Computed values

compound & symmetry & theory & elastic constant C33 [GPa] & elastic constant C44 [GPa] & Poisson's ratio (Hill average) & longitudinal speed of sound in a polycrystal [km/s] & transverse speed of sound in a polycrystal [km/s] & elastic Debye temperature [K] \\
\hline
InBaN & P4/nmm & WC & 141.8 & 26.12 & 0.277 & 3.837 & 2.132 & 247.0 \\